DFT results

an O vacancy with added 2 H near the interface of amorphous SiO2 on amorphous InGaZnO4 (model 2), 3.2 Å into the amorphous InGaZnO4 from interface 1
functional: TASK
remark: one site in one model; one charge is only metastable; the glass itself may hold the carrier; the passivant doesn't stay bonded at the defect; the defect moves or rebonds away from this site; includes a wider rearrangement of the stack; an unsure charge correction; its depth differs with its charge; the same calculation in HSE06 missed its lab check
+4/+3 CTL referenced to the VBM of amorphous InGaZnO₄: 3.37 eV

amorphous Al2O3 with 7.2 OH per nm², Cl atom (bonded to In; Cl-In 2.36 Å) of intact adsorbed InCl3, coverage 0.90 per nm²
functional: r²SCAN on r²SCAN+rVV10 geometries
remark: one small patch, and a learned potential made the glass; the surface is metastable, as it has a lower form; a bond of the surface opens
ground-state q_Bader(Cl): -0.60 e
Bader charge on core-ionised Cl, counting the hole's positive charge: 0.10 e
core-hole-induced increase in the adsorbate's Bader electron count (overestimates CT): 0.16

reaction SnH₂(NH₃)(g) + e⁻ → SnH₂⁻(g) + NH₃⁺(g) + e⁻
functional: ωB97M-V//ωB97X-D3(BJ)
remark: not checked against measurements
thermodynamic threshold energy at 0 K: 9.78 eV

bare CoSi2(111), ending in a Si-Co-Si trilayer versus amorphous HfO2 with 6.7 OH per nm², initial uptake of MoO2Cl2 with no inhibitor, at 10 Pa precursor
functional: transition-state theory on rev-vdW-DF2//r²SCAN+rVV10 (no better than guessing on published processes)
remark: this method missed its lab check on sticking probabilities; first steps on ideal surfaces, not a film's selectivity; one patch of a glass that a learned potential made; this approach missed its lab check on selectivity; uptake on CoSi2(111) may be too high
base-10 logarithm of the CoSi₂(111)-to-HfO₂ uptake rate ratio at 250 °C: 0.0
base-10 logarithm of the CoSi₂(111)-to-HfO₂ uptake rate ratio at 400 °C: 0.1

layer of PhEt(ads) on Mo(110), 1.75 nm² cell, PhEt: ethylbenzene
functional: r²SCAN+rVV10//rev-vdW-DF2
remark: not checked against measurements; a forced packing, past saturation
mean adsorption energy (per adsorbate, negative for favorable adsorption) at a surface density of 2.9 nm⁻²: -2.16 eV

gaseous C6H6N (SMILES Nc1cc[c]cc1)
functional: ωB97M-V//ωB97X-D3(BJ)
remark: not checked against measurements
adiabatic ionization energy: 7.54 eV

interstitially incorporated Al in amorphous Ta₅₀Si₂₀N₃₀, relaxed from the largest voids, site-averaged
functional: DFT (r2SCAN)
remark: this method missed its lab check; a learned potential made the glass; other atoms move most in some hops; single hops understate the barrier to diffusion
activation energy of the lowest-barrier elementary jump: 1.63 eV
formation energy of the saddle-point configuration of the lowest-barrier hop, with μ_Al = E(bulk Al): 2.20 eV

Zr5Te4 (I4/m), r2SCAN structure
functional: PBEsol + Boltzmann transport with a constant mean free path
remark: the same calculation in r2SCAN missed its lab check; a component's sign depends on the scattering that is assumed
ordinary Hall coefficient for B ∥ a and ω_cτ ≪ 1 at 295 K (R_H < 0 for electrons): 0.528 ×10⁻¹⁰ m³/C
ordinary weak-field Hall coefficient at 295 K with the field along the c axis (negative for electron-like carriers): 5.45 ×10⁻¹⁰ m³/C
ordinary R_H at 295 K (low-field limit, directional average, negative if electron-like): 2.17 ×10⁻¹⁰ m³/C

4H-carborundum, zinc on the silicon site, 4H polytype, charge 0, spin 1, on the hexagonal site of Si, about Cs symmetry, nucleus: Si with 4 C at 1.87 to 1.90 Å, 3.71 Å from the atom with the most spin, mean of 2 alike
functional: PBEsol on HSE06 geometries
∫(ρ↑ − ρ↓) dV over the atom's Voronoi cell: 0.014 electrons

pašavaite (Pd₃Pb₂Te₂), structure optimized with r2SCAN, axes chosen so that b > c > a
functional: r²SCAN + SOC
ballistic conductance per unit area across the (111) plane: 0.214 ×10¹⁵ S/m²

magnesium monoxide, magnesium-vacancy-assisted migration of magnesium-site gallium, path: the lowest for long-range travel, charge -1
functional: DFT (r2SCAN)
remark: a rival form or path lies close; not checked against measurements
energy barrier to migration with the cell volume changed hydrostatically by -1.5%: 2.145 eV
energy barrier to migration with the cell volume changed hydrostatically by +1.5%: 2.019 eV
diffusion barrier with -2% equibiaxial strain applied in the (001) plane (most favourable orientation): 2.122 eV
diffusion barrier with +2% equibiaxial strain applied in the (001) plane (most favourable orientation): 1.862 eV
minimum hopping barrier among orientations at ε = -1% under uniaxial stress σ ∥ [110]: 2.054 eV
minimum hopping barrier among orientations at ε = +1% under uniaxial stress σ ∥ [110]: 1.940 eV

clean (111) surface of copper, band of the bend of CH bonded to two C (mixed with the C-C stretch of CH bonded to two C; the highest in wavenumber of 8 such; 2 modes per cell) at the reacting site after the step aniline → NHPh* + H* (aniline dissociates at a bond to H), lateral cell size 0.9 nm²
functional: r²SCAN+rVV10
remark: such values missed their lab check in r2SCAN+rVV10; the product may have lower forms
intensity-weighted band centre (harmonic): 1479 cm^-1
ω_harm (D in place of H): 1357 cm^-1